Calculated properties

At the PET-OMat-S+D3(BJ) (machine-learned potential) level, a freestanding sheet of BiSbSe2Te (space group R3m) (N = 3 layers) shows an energy of cleavage of 0.4 J m-2.